Calculated properties

At the r2SCAN+rVV10 level, the etch step CH2F2(g) → CH2F (on 1 P) + F (on 1 In) (CH2F2 breaking its C-F bond) on bare InP(110) (1.47 nm² cell) shows a Bader charge of the reacting In at the TS of 1.11 e, a Bader charge of the reacting P at the TS of -0.83 e, a Bader charge of the reacting C at the TS of 0.86 e and a Bader charge of the reacting F at the TS of -0.68 e.
At the r2SCAN+rVV10 level, the reaction H2(g) + C2H5* → H* + C2H6(g) (exchange with a surface group; the molecule's H atom bonds to the surface group's C atom, and the rest of the molecule stays on the surface) at a surface In atom on otherwise clean (101̄0)-oriented InN surface (H* on an N next to the site, 1.61 nm² cell) shows a net Bader charge of the reacting In atom at the saddle point of 1.55 e and a net Bader charge of the reacting C atom at the saddle point of -0.35 e.